Simulation summary

- hexagonal LiBi$_{3}$SiO$_{7}$ [No. 173]: HSE06 total magnetic moment per atom 0.00 μB per atom